DFT results

According to hybrid DFT (HSE06), fluorine replacing oxygen (FO) in ordered Hf0.5Zr0.5O2 (space group Pc) (ordered alloy, lowest-energy configuration for each charge state) (remark: the supercell may bias an open shell's anisotropy; it may have changed its form; not checked against measurements) has a Fermi level above E_V at which the stable charge state changes between 0 and -1, with +2% biaxial strain in the (001) plane of 5.301 eV.